First-principles data

Formula & System & Method & Remark & Integrated absorption intensity A gained per cell, as for one IR line of equal height [km/mol] \\
\hline
hydroxyl-covered (0001) face of alpha-Al$_{2}$O$_{3}$ with 15.3 bridged OH groups/nm² & gain peak (mostly the umbrella of CH3 bonded to Si) in the infrared difference spectrum (after less before, reacting groups only, field normal to the surface, 20 cm-1 line width) of the step O-H* + SiMe2(NMe2)2 → O-SiMe2(NMe2)* + HNMe2, 1.4 nm² per periodic cell & r²SCAN+rVV10 & not checked against measurements; the product may have lower forms & 18 \\
clean Si(001)-(2×1) surface & gain peak (mostly the Si-H stretch of SiH bonded to two Si and Sn) in the infrared difference spectrum (after less before, reacting groups only, field normal to the surface, 20 cm-1 line width) of the step SiH4(g) → SiH3* + H* (at the two atoms of one dimer (bare Si and bare Sn)), 2.4 nm² per periodic cell & r²SCAN+rVV10 & not checked against measurements; this method's intensities are noisy on Si and Ge, and weak ones by twofold or more; the product may have lower forms & 8.2 \\
OH-terminated α-cristobalite SiO$_{2}$(101) with 4.9 single Si-OH groups per nm² & gain peak (mostly the antisymmetric C-H stretch of CH3 bonded to Si; the higher in wavenumber of 2 such) in the infrared difference spectrum (after less before, reacting groups only, field normal to the surface, 20 cm-1 line width) of the step O-H* + SiMe3Cl → O-SiMe2Cl* + CH4, 1.6 nm² per periodic cell & r²SCAN+rVV10 & not checked against measurements; the product may have lower forms & 2.6 \\
β-Si$_{3}$N$_{4}$(0001) functionalized with NH$_{2}$ at 6.0/nm² and NH at 6.0/nm² & gain peak (mostly the N-H stretch of weakly hydrogen-bonded NH2 bonded to Hf and Si; the lower in wavenumber of 2 such) in the infrared difference spectrum (after less before, reacting groups only, field normal to the surface, 20 cm-1 line width) of the step N-HfCl3* + NH3 → N-HfCl2(NH2)* + HCl (earlier: HfCl4 binds at N-H and loses Cl as HCl), 1.5 nm² per periodic cell & r²SCAN+rVV10 & not checked against measurements; the product may have lower forms & 27 \\